Within ωB97M-V//ωB97X-D3(BJ), the abstraction reaction SiH(CH3)3 + OH → SiH(CH2)(CH3)2 + H2O in the gas phase (remark: this method missed its lab check on activation energies) is found to have an activation enthalpy at 298 K relative to the separated reactants on the doublet surface of 0.9 kJ/mol.
the gas-phase reaction Ti(vinyl)(OMe)3 → TiH(OMe)3 + C2H2 was studied in CCSD(T)//PBE0-D3(BJ) (remark: not checked against measurements), where its enthalpy of activation at 298 K (one step) equals 200.6 kJ/mol.
Within PBE0-D3(BJ), the gas-phase reaction SiH(NMe2)3 → SiH2(NMe2)2 + MeN=CH2 (remark: not checked against measurements) is found to have an enthalpy of activation at 298 K (one step) of 303.7 kJ/mol and a ΔS‡ (298 K, 1 bar), one step of -3 J/(mol K).
the reaction AlF3(g) + SiH2Cl2(g) → Al(SiHCl2)F2(g) + HF(g) was studied in CCSD(T)//ωB97X-D3(BJ) (remark: not checked against measurements), where its enthalpic barrier at 298 K from infinitely separated reactants along the singlet reaction path equals 180.6 kJ/mol.
Within PBE0-D3(BJ)//ωB97M-V, the gas-phase reaction SiI(CH3)3 → Si(CH2)(CH3)2 + HI (remark: the same calculation in ωB97M-V missed its lab check on main-group barriers; the saddle lies below the separated products) is found to have an activation enthalpy at 298 K (one step) of 279.7 kJ/mol.
the gas-phase reaction Li(OiPr) → LiH + Me2CO was studied in ωB97M-V (remark: not checked against measurements; the saddle lies below the separated products), where its enthalpy of activation at 298 K (one step) equals 111.8 kJ/mol, its single-step Gibbs free energy barrier at 298 K and 1 bar equals 111 kJ/mol, its single-step Gibbs free energy barrier at 500 K and 1 bar equals 110 kJ/mol, its single-step Gibbs free energy barrier at 700 K and 1 bar equals 109 kJ/mol and its ΔS‡ (298 K, 1 bar), one step equals 3 J/(mol K).
Within CCSD(T)//PBE0-D3(BJ), the gas-phase reaction Ru(EtCp)(dmpd) + H2 → Ru(dmpd)H + EtCpH (dmpd: 2,4-dimethylpentadienyl) (remark: not checked against measurements; the saddle lies below the separated products; oxidative addition wasn't searched) is found to have a one-step activation enthalpy at 298 K relative to the separated reactants of 194.3 kJ/mol.
the gas-phase reaction WF6 + Si(NH2)(OSiH3)3 → W(NHSi(OSiH3)3)F5 + HF (second reactant: a molecular model of an amino group on oxide; surface modeled: silicon oxynitride) was studied in r2SCAN-D4//ωB97X-D3(BJ) (remark: not checked against measurements), where its enthalpic barrier at 298 K from infinitely separated reactants along the singlet reaction path equals 83.4 kJ/mol.